DFT results

tetragonal MgSc2TaS6 (space group I-4m2), no spin
functional: r²SCAN+rVV10
crystal density: 3.85 g/cm³
cohesive energy E_c: 5.46 eV atom⁻¹

hexagonal trimanganese silicide (11-20) (space group P6_3/mmc)
functional: DFT (r2SCAN)
workfunction: 4.01 eV

orthorhombic metaboric acid (100) (space group P2_12_12_1)
functional: DFT (r2SCAN)
specific surface energy: 0.39 J m-2

orthorhombic LuAl3O6 (space group P2_12_12_1)
functional: DFT (r2SCAN)
V/N: 9.5 Å^3/atom

cubic Cu2MgO4 (space group Fd-3m)
functional: hybrid DFT (HSE06)
computed energy gap: 2.09 eV

rhombohedral YAsF6 (space group R3), no spin
functional: r²SCAN+rVV10
V/N: 15.3 Å^3/atom

BaTiS3 (space group Pnma)
functional: r²SCANh
enthalpy of formation: -1.99 eV atom⁻¹

orthorhombic Mg3MnScN4 (space group Pmc2_1)
functional: DFT (r2SCAN)
remark: the magnetic order is undecided
largest site-resolved magnetic moment: 3.37 μB
magnetic polarization J: 0.00 T
abs(P(E_F)): 0.00 %